{"formula": "Ti3SnH", "sg": "#221", "xc": "r2SCAN", "Curie Weiss temperature [K]": -4.4}
{"formula": "SrLaFe2O6", "sg": "#155", "xc": "r2SCAN", "Curie Weiss temperature [K]": 252}
{"formula": "Ti6PtSn", "sg": "#200", "xc": "r2SCAN", "Curie Weiss temperature [K]": 2.7}
{"formula": "CoCr2Se4", "sg": "#227", "xc": "r2SCAN", "Curie Weiss temperature [K]": -8.0}
{"formula": "NiRu", "sg": "#59", "xc": "r2SCAN", "Curie Weiss temperature [K]": 72}
{"formula": "EuIn4", "sg": "#12", "xc": "r2SCAN+U", "Curie Weiss temperature [K]": 8.6}
{"formula": "NiAuGa2Te4", "sg": "I-4", "xc": "r2SCAN", "Curie Weiss temperature [K]": 0.49}
{"formula": "Eu2GeSe4", "sg": "#4", "xc": "r2SCAN+U", "Curie Weiss temperature [K]": -4.1}
{"formula": "Zr3Co2AuAl3", "sg": "P-62m", "xc": "r2SCAN", "Curie Weiss temperature [K]": -115, "slowest magnon speed [km/s]": 65}
{"formula": "SnVS2", "sg": "#166", "xc": "r2SCAN", "remark": "With all its spins parallel, the crystal lies 23 meV per spin above this order in r2SCAN, which is far more than in the model. So its spins don't follow the model, and none of these values can be relied on", "Curie Weiss temperature [K]": 16}
{"formula": "Eu2BN2Br", "sg": "#166", "xc": "r2SCAN+U", "Curie Weiss temperature [K]": 18}
{"formula": "Nb3Mn2Ga3", "sg": "#71", "xc": "r2SCAN", "Curie Weiss temperature [K]": -929}
{"formula": "antiperovskite Ti3TlN", "xc": "r2SCAN", "Curie Weiss temperature [K]": 35}
{"formula": "Nb3Mn2Al3", "sg": "#71", "xc": "r2SCAN", "Curie Weiss temperature [K]": 33}
{"formula": "RhRuO4", "sg": "#109", "xc": "r2SCAN", "remark": "The state that began with all its spins parallel has lost its moments, and lies 21 meV per spin above this order in r2SCAN, which is far less than parallel spins do in the model. So its spins don't follow the model, and none of these values can be relied on", "Curie Weiss temperature [K]": -67, "magnon bandwidth [meV]": 417, "fastest magnon speed [km/s]": 110}
{"formula": "LiMnBr3", "sg": "#11", "xc": "r2SCAN+U+rVV10", "Curie Weiss temperature [K]": -13}